Y8Ge3AsS4 [No. 166]
functional: r2SCAN
Y-4d N(EF) per eV per Y atom: 0.24
Ge-4s N(EF) per eV per Ge atom: 0.001
Ge-4p N(EF) per eV per Ge atom: 0.12
As-4s N(EF) per eV per As atom: 0.001
As-4p N(EF) per eV per As atom: 0.047
S-3p N(EF) per eV per S atom: 0.038

KIBr [No. 12]
functional: r2SCAN+rVV10
splitting of the top two valence bands: 0.24 eV

FeMn [No. 74]
functional: r2SCAN
minimum Mn–Mn interatomic distance: 2.49 Å
minimum Fe–Fe interatomic distance: 2.51 Å

AgAuC4N4 [No. 13]
functional: r2SCAN
E_above_hull: 586 meV atom⁻¹
energy of cohesion: 5.03 eV/atom
ρ: 3.46 g/cm³
ΔHf (incl. SOC): 0.554 eV/atom